formula & space group & theory & result \\
\hline
PdPtSn2 & P21/m & r²SCAN & electric field gradient (EFG) Vzz at palladium nuclei 5.90 ×10²¹ V/m²; quadrupole asymmetry parameter for palladium 0.41; magnitude of the Pd quadrupole coupling constant 94.2 MHz; Pd NQR frequency ν_NQR (highest line) 27.4 MHz \\
PbYbF5 & C2/c & r²SCAN & electric field gradient (EFG) Vzz at lead nuclei 7.33 ×10²¹ V/m²; quadrupole asymmetry parameter for lead 0.22 \\
Sr₂MgGa₃Al₄ & P4̄m2, No. 115 & r²SCAN & electric field gradient (EFG) Vzz at strontium nuclei -2.35 ×10²¹ V/m²; quadrupole asymmetry parameter for strontium 0.99; magnitude of the Sr quadrupole coupling constant 17.3 MHz; Sr NQR frequency ν_NQR (highest line) 2.64 MHz; electric field gradient (EFG) Vzz at magnesium nuclei -1.69 ×10²¹ V/m²; quadrupole asymmetry parameter for magnesium 0.00 \\
Sr2In3Bi3 & Pmmm & r2SCAN+rVV10 & electric field gradient (EFG) Vzz at strontium nuclei 0.96 ×10²¹ V/m²; quadrupole asymmetry parameter for strontium 0.61; magnitude of the Sr quadrupole coupling constant 7.09 MHz; Sr NQR frequency ν_NQR (highest line) 1.15 MHz \\
Zn₂NBr & Pna2₁, No. 33 & r²SCAN & electric field gradient (EFG) Vzz at nitrogen nuclei -0.76 ×10²¹ V/m²; quadrupole asymmetry parameter for nitrogen 0.44; magnitude of the N quadrupole coupling constant 0.374 MHz; N NQR frequency ν_NQR (highest line) 0.321 MHz; electric field gradient (EFG) Vzz at bromine nuclei 8.60 ×10²¹ V/m²; quadrupole asymmetry parameter for bromine 0.94 \\
CoCrF₅ & Immm, No. 71 & r2SCAN+U & electric field gradient (EFG) Vzz at cobalt nuclei 9.93 ×10²¹ V/m²; quadrupole asymmetry parameter for cobalt 0.37; magnitude of the Co quadrupole coupling constant 101 MHz; Co NQR frequency ν_NQR (highest line) 21.3 MHz; electric field gradient (EFG) Vzz at chromium nuclei 0.63 ×10²¹ V/m²; quadrupole asymmetry parameter for chromium 0.82 \\
LaZn₄ & Cmcm, No. 63 & r²SCAN & electric field gradient (EFG) Vzz at lanthanum nuclei 5.03 ×10²¹ V/m²; quadrupole asymmetry parameter for lanthanum 0.11; magnitude of the La quadrupole coupling constant 25.1 MHz; La NQR frequency ν_NQR (highest line) 5.36 MHz \\
La3FeInS7 & P63 & r²SCAN & electric field gradient (EFG) Vzz at lanthanum nuclei -10.7 ×10²¹ V/m²; quadrupole asymmetry parameter for lanthanum 0.84; magnitude of the La quadrupole coupling constant 53.3 MHz; La NQR frequency ν_NQR (highest line) 10.6 MHz; electric field gradient (EFG) Vzz at iron nuclei 15.6 ×10²¹ V/m²; quadrupole asymmetry parameter for iron 0.10 \\